| Compound | Symmetry | Case | Functional | Remark | Result |
|---|---|---|---|---|---|
| an isolated pair of neutral O and Zr atoms | - | lowest electronic state found, relative to the separate atoms | scalar-relativistic CCSD(T) | not checked against measurements; less sure, as one determinant describes the pair poorly | interaction energy (0.7 Å apart) 218.9 eV |
| 4H-SiC | P6_3mc | Zn_Si defect, 4H polytype, charge +1, spin 3/2, on the hexagonal site of Si, about C3v symmetry | DFT-HSE06 | such values missed their lab check; not corrected for spin contamination; values under 150 MHz may be the supercell's | zero-field splitting D (spin-spin part only) 72 MHz; size of the zero-field splitting E (spin-spin part only) 0.00 MHz |